With r2SCAN, we obtain for rhombohedral Y6UO12 (R-3) an elastic constant (C11) of 233 GPa, an elastic constant (C12) of 125 GPa, an elastic constant (C13) of 89.2 GPa, an elastic constant (C33) of 249 GPa, an elastic constant (C44) of 68.7 GPa and an elastic constant (C14) of -15.0 GPa.